{"compound": "Ge5Si2C", "space_group": "Pm", "system": "P atom occupying a Ge lattice site (P_{Ge}) (site 3 of 5), 1 out of 20", "method": "DFT-PBEsol", "substitution energy [eV]": 0.7}
{"compound": "TiAg3Zn12", "space_group": "P4/mmm", "system": "Au substituting for Ag (site 1 of 2), 1 in 6", "method": "DFT-r2SCAN", "substitution energy [eV]": -0.5}
{"compound": "Hg3STe2", "space_group": "C2", "system": "I substituting for Te, 1 in 8", "method": "rev-vdW-DF2", "remark": "doubtful: it includes the strain energy of another functional's geometry", "substitution energy [eV]": -0.2}
{"compound": "Co2NiCuAl4", "space_group": "Pmm2", "system": "Ir atom occupying a Co lattice site (Ir_{Co}) (site 1 of 2), 1 out of 8", "method": "optB86b-vdW", "remark": "doubtful: it includes the strain energy of another functional's geometry", "substitution energy [eV]": -0.7}